Calculated properties

According to r2SCAN+rVV10, the reaction O-H* + Hf(NMe2)4 → O-Hf(NMe2)3* + HNMe2 (Hf(NMe2)4 = tetrakis(dimethylamido)hafnium) at a full inhibitor layer of aniline (bound by aniline + OH* → C6H6N* + H2O; 4.6 per nm²), less one molecule per cell, on HfO₂(1̄11) (monoclinic, hydroxylated, terminal OH 2.3/nm², bridging OH 2.3/nm²) (slab cell with a surface area of 1.31 nm²) (remark: not checked against measurements; a higher saddle may lie on the way; from a constrained structure, not a true saddle) has a transition-state energy relative to the separated reactants of 2.71 eV, a surface reaction barrier starting from the adsorbed state of 3.46 eV and a change in transition-state energy due to the inhibitor (inhibited − uninhibited, most favorable site on each) of 5.56 eV.
At the rev-vdW-DF2//r2SCAN+rVV10 level, the reaction O-[C4H12NSi]* + Hf(NMe2)4 → O-Hf(NMe2)3* + [C4H12NSi]NMe2 (Hf(NMe2)4 = tetrakis(dimethylamido)hafnium) at a full inhibitor layer of bis(dimethylamino)dimethylsilane (bound by SiMe2(NMe2)2 + H* → SiC4H12N* + C2H7N; 2.0 per nm²), less one molecule per cell, on native oxide of molybdenum, modeled as amorphous MoO₃ with 4.1 OH per nm² (slab cell with a surface area of 1.46 nm²) (remark: not checked against measurements; a structure isn't fully relaxed; from a constrained structure, not a true saddle; its electronic state is in doubt; may be too low, as electrons probably enter the slab's coarsely sampled conduction band; one patch of a glass that a learned potential made) shows a transition-state energy relative to the separated reactants of 0.27 eV and a surface reaction barrier starting from the adsorbed state of 1.88 eV.
According to transition-state theory on r2SCAN+rVV10, the reaction [C6H5O]* + Ru(EtCp)2 → EtCp* + [C6H5O]Ru(EtCp) (Ru(EtCp)2 = bis(ethylcyclopentadienyl)ruthenium) at a full inhibitor layer of phenol (bound by phenol + OH* → C6H5O* + H2O; 4.1 per nm²), less one molecule per cell, on amorphous SiO2 with 4.1 OH per nm² (1.45 nm² cell, gas at 10 Pa) (remark: not checked against measurements; from a constrained structure, not a true saddle; one patch of a glass that a learned potential made; the slab has a lower form; with estimated vibrations) has an Arrhenius Ea of the reaction from the adsorbed state at 250 °C of 4.65 eV, a base-10 logarithm of the Arrhenius A factor for reaction from the adsorbed precursor state in s⁻¹ at 250 °C of 11.1, a log10[k(250 °C)/s⁻¹] for the adsorbed precursor state reacting of -33.7 and a log10 of the probability of reaction per gas-surface collision at 250 °C of -44.3.
According to r2SCAN+rVV10, the reaction Ru(tmm)(CO)3 → C7H5O3Ru* + H* (by C-H scission; Ru(tmm)(CO)3 = tricarbonyl(trimethylenemethane)ruthenium) at a full inhibitor layer of acetic acid (bound by AcOH → C2H3O2* + ½ H2; 7.2 per nm²), less one molecule per cell, on Pt (111), bare (slab cell with a surface area of 1.67 nm²) has a transition-state C–H distance (reacting atoms) of 1.47 Å, a transition-state H–Pt distance (reacting atoms) of 1.60 Å and a transition-state C–Pt distance (reacting atoms) of 2.06 Å.
At the optB88-vdW//r2SCAN+rVV10 level, the reaction Hf(NMe2)4 → Hf(NMe2)3* + NMe2* (Hf(NMe2)4 = tetrakis(dimethylamido)hafnium) at a full inhibitor layer of aniline (bound by aniline → C6H6N* + ½ H2; 3.9 per nm²) on Cu (100), bare (slab cell with a surface area of 1.01 nm²) (remark: not checked against measurements; the inhibitors move aside, over an unknown barrier) shows an energy of the adsorbed products relative to the separated reactants of 0.73 eV.
According to transition-state theory on optB88-vdW//r2SCAN+rVV10, the reaction [C4H9S]* + HfCp2Me2 → Me* + [C4H9S]Hf(C5H5)2Me (HfCp2Me2 = bis(cyclopentadienyl)dimethylhafnium) at a full inhibitor layer of butanethiol (bound by BuSH → C4H9S* + ½ H2; 5.7 per nm²), less one molecule per cell, on bare Ru(0001) (1.57 nm² cell, gas at 10 Pa) (remark: not checked against measurements; a higher saddle may lie on the way; from a constrained structure, not a true saddle; the separated products may be too high; with estimated vibrations) has a log10(net TOF / s⁻¹) at 150 °C, without competing reactions of -29.6, a log10(net TOF / s⁻¹) at 250 °C, without competing reactions of -24.5 and a log10(net TOF / s⁻¹) at 350 °C, without competing reactions of -21.0.
According to transition-state theory on rev-vdW-DF2//r2SCAN+rVV10, the reaction Mo(C6H6)2 → C12H11Mo* + H* (by C-H scission) at a full inhibitor layer of aniline (bound by aniline → C6H6N* + ½ H2; 2.7 per nm²), less one molecule per cell, on W (110), bare (lateral cell area 1.48 nm², under 10 Pa of gas) (remark: not checked against measurements; a spectator ligand has slipped on or left its metal; an unconfirmed saddle; other bonds change too; with estimated vibrations) has a log10 of the back-reaction rate constant in s⁻¹ at 250 °C of 3.9.
At the transition-state theory on HSE06-D3(BJ)//r2SCAN+rVV10 level, the reaction [C8H17O3P]H* + HfCl4 → [C8H17O3P]HfCl3* + HCl at a full inhibitor layer of octylphosphonic acid (bound by OctPO3H2 + NH2* → PC8H18O3* + NH3; 4.3 per nm²) on amorphous Si₃N₄ with 4.3×10¹⁴ cm⁻² NH₂ and 4.3×10¹⁴ cm⁻² NH (lateral cell area 1.16 nm², under 10 Pa of gas) (remark: not checked against measurements; from a constrained structure, not a true saddle; its edge-sharing tetrahedra may be unusually reactive; one patch of a glass that a learned potential made; the slab has a lower form; the top may be a constrained point on the way into the layer; with estimated vibrations) shows an Arrhenius Ea of the reaction from the adsorbed state at 250 °C of 1.48 eV, a log10[k(250 °C)/s⁻¹] for the adsorbed precursor state reacting of -3.1 and a log10 of the probability of reaction per gas-surface collision at 250 °C of -16.0.
According to ωB97M-V//r2SCAN+rVV10, the reaction Si3H8 → SiH(SiH3)2* + H* (with one of the surface's OH pulled off it and onto the Si in the product's settled form, so that the unit has no bond to the surface) on amorphous Al2O3 with 7.2 OH per nm² (1.11 nm² cell) (remark: r2SCAN+rVV10 missed its lab check on barriers; a higher saddle may lie on the way; one patch of a glass that a learned potential made; the slab has a lower form) has a transition-state energy relative to the separated reactants of 0.67 eV.
According to rev-vdW-DF2//r2SCAN+rVV10, the reaction [C2H5S]* + Mo(CO)6 → [C2H5S]Mo(CO)5* + CO at a full inhibitor layer of ethanethiol (bound by EtSH → C2H5S* + ½ H2; 5.0 per nm²) on bare (100) face of TiN (slab cell with a surface area of 1.78 nm²) (remark: not checked against measurements; other bonds change too) has an energy of the adsorbed products relative to the separated reactants of 0.79 eV and a reaction energy from the separated reactants to the separated products of 0.80 eV.
According to transition-state theory on rev-vdW-DF2//r2SCAN+rVV10, the reaction C2H5O* + H2 → EtOH + H* at a full inhibitor layer of ethanol (bound by EtOH → C2H5O* + ½ H2; 5.4 per nm²) on Co (0001), bare (lateral cell area 1.47 nm², under 10 Pa of gas) (remark: r2SCAN+rVV10 missed its lab check on layers' densities and losses; a bond of the adsorbed molecule is much longer than in the gas) has an Arrhenius Ea of the reaction from the adsorbed state at 250 °C of 0.50 eV and a log10[k(250 °C)/s⁻¹] for the adsorbed precursor state reacting of 8.2.
At the transition-state theory on rev-vdW-DF2//r2SCAN+rVV10 level, MoF6 adsorbed on a full inhibitor layer of aniline (bound by aniline → C6H6N* + ½ H2; 2.6 per nm²) on Mo (110), bare (lateral cell area 1.54 nm², under 10 Pa of gas) (remark: not checked against measurements; each molecule is taken to wait as the bound ion; the adsorbed precursor is ionized, so this holds only at about one per cell; with estimated vibrations) shows a log10 of the equilibrium fractional coverage of the molecular (non-dissociated) precursor state at 400 °C, ignoring its reactions of -0.1.